Calculated properties

crystal & system & method & remark & mean energy of the second-lowest majority-spin W d level in the conduction band (above the valence band edge) [eV] & bottom of the second-lowest majority-spin W d level in the conduction band (above the valence band edge) [eV] & top of the second-lowest majority-spin W d level in the conduction band (above the valence band edge) [eV] & filling of the second-lowest majority-spin W d level in the conduction band [%] & share on W of the second-lowest majority-spin W d level in the conduction band [%] \\
\hline
SnO2 (P42/mnm) with W on 6.25% of the Sn sites (1.7×10²¹ cm⁻³) & periodic array of neutral dopants, at the undoped r2SCAN lattice, no spin-orbit coupling & LAK on r2SCAN geometries & not checked against measurements; dopant states pin the Fermi level, so the carrier count is an estimate & 4.02 & 3.90 & 4.06 & 0.0 & 71 \\
In2O3 (Ia-3) with W on 3.12% of the In sites (9.5×10²⁰ cm⁻³) & periodic array of neutral dopants, site beside 6 O, at the undoped r2SCAN lattice, site symmetry 2, no spin-orbit coupling & r2SCAN meta-GGA & not checked against measurements; another form is close in energy, and other methods may prefer it & 4.05 & 3.85 & 4.27 & 0.0 & 53 \\
In2O3:W (Ia-3, 6.25% of In sites, [W] = 1.9×10²¹ cm⁻³) & periodic array of neutral dopants, site beside 6 O, at the undoped r2SCAN lattice, site symmetry 2, no spin-orbit coupling & r2SCAN meta-GGA & not checked against measurements; another form is close in energy, and other methods may prefer it & 4.26 & 4.09 & 4.48 & 0.0 & 56 \\